First-principles data

1. SnGeSe2 (Pmc21): r2SCAN+rVV10 enthalpy of formation -0.34 eV atom⁻¹
2. LiMgTl2 (#166): r2SCAN D_calc 7.77 g/cm³, energy of cohesion 1.98 eV atom⁻¹, N(E_F) 0.38 per eV per atom
3. MgMn5As4 (P-4m2): r2SCAN (remark: the magnetic order is undecided) site magnetic moment (max.) 4.25 μB, saturation magnetisation μ_0M_s 0.00 T, lowest energy among non-FM spin configurations, referenced to FM -418 meV per magnetic atom
4. Br2O5 (dibromine pentoxide) (#14): r2SCAN+rVV10 D_calc 3.62 g/cm³, energy of cohesion 2.14 eV atom⁻¹